DFT results

amorphous SiO2 between Ru(0001) electrodes with 1.1 more O per nm², Si atom (bonded to 4 O at 1.62 to 1.67 Å; 5.0 Å into the amorphous SiO2 from the electrode's outer plane) in a stack by PBEsol ΔSCF on r2SCAN geometries (remark: atoms' shifts narrowly missed their lab check; one small model of the interface; the oxide's binding energies are probably too high) → EB(Si 2p) relative to EF, calibrated to one measured peak 103.13 eV
TiN(001)/a-SiO2/TiN(001) MIM structure with 1.7 added oxygen atoms per nm², mean line of the regular Si atoms 3 to 5.5 Å from the metal in the amorphous SiO2 in a stack by r2SCAN ΔSCF (remark: one small model of the interface; the oxide's binding energies are probably too high) → EB(Si 2p) relative to EF, calibrated to one measured peak 103.73 eV
Hf0.5Zr0.5O2/SiO2 on Si(001), mean line of the regular Si atoms inside the amorphous SiO2 on the channel's upper face in a stack by PBEsol ΔSCF on HSE06 geometries (remark: one small model of the interface; includes this model's interface dipole) → Si 2p BE (vs. Si VBM, calibrated to one measured line) 103.02 eV
HfSiO4 on Si(001), mean line of the regular Si atoms inside the Si in a stack by r2SCAN ΔSCF on HSE06 geometries (remark: one small model of the interface) → Si 2p BE (vs. Si VBM, calibrated to one measured line) 99.30 eV
amorphous SiO2 between W(110) electrodes with 1.8 more O per nm², mean line of the regular Si atoms 3 to 5.5 Å from the metal in the amorphous SiO2 in a stack by PBEsol ΔSCF on r2SCAN geometries (remark: one small model of the interface; the stack has a lower, rebuilt form; the oxide's binding energies are probably too high) → EB(Si 2p) relative to EF, calibrated to one measured peak 103.13 eV
SiO2/Ge(001) stack, mean line of the regular Si atoms inside the amorphous SiO2 in a stack by PBEsol ΔSCF on HSE06 geometries (remark: one small model of the interface) → depth of the Si 2p core level below the Ge valence band maximum, calibrated using one measured XPS peak 103.16 eV
nitrided SiO2/4H-SiC(11-20), mean line of the regular Si atoms inside the amorphous SiO2 in a stack by HSE06 ΔSCF (remark: one small model of the interface; includes this model's interface dipole) → Si 2p XPS peak position in binding energy (4H-SiC VBM at zero, calibrated to one measured peak) 102.06 eV
metal-insulator-metal stack (amorphous SiO2, Mo(110) electrodes, O excess of 1.8 atoms/nm²), Si atom (bonded to 2 O at 1.66 to 1.73 Å and 3 Mo at 2.38 to 2.97 Å; 2.0 Å into the amorphous SiO2 from the electrode's outer plane) in a stack by PBEsol ΔSCF on r2SCAN geometries (remark: atoms' shifts narrowly missed their lab check; one small model of the interface; the stack has a lower, rebuilt form; the oxide's binding energies are probably too high) → EB(Si 2p) relative to EF, calibrated to one measured peak 100.95 eV
SiO2 on Si(001) (model 4), mean line of the regular Si atoms inside the amorphous SiO2 in a stack by HSE06 ΔSCF (remark: one small model of the interface; includes this model's interface dipole) → Si 2p BE (vs. Si VBM, calibrated to one measured line) 103.25 eV
SiO2 on relaxed Si0.75Ge0.25(001), mean line of the regular Si atoms inside the Si0.75Ge0.25 in a stack by r2SCAN ΔSCF on HSE06 geometries (remark: one small model of the interface; the alloy is an ordered stand-in) → Si 2p binding energy relative to the Si0.75Ge0.25 VBM, calibrated to one measured peak 99.51 eV
Si3N4/Si(111) stack, mean line of the regular Si atoms inside the amorphous Si3N4 in a stack by HSE06 ΔSCF (remark: one small model of the interface; includes this model's interface dipole) → Si 2p BE (vs. Si VBM, calibrated to one measured line) 101.71 eV
HfO2/SiO2/Si0.75Ge0.25(001) (channel strained to Si), mean line of the regular Si atoms inside the Si0.75Ge0.25 in a stack by PBEsol ΔSCF on HSE06 geometries (remark: one small model of the interface; the alloy is an ordered stand-in) → Si 2p binding energy relative to the Si0.75Ge0.25 VBM, calibrated to one measured peak 99.83 eV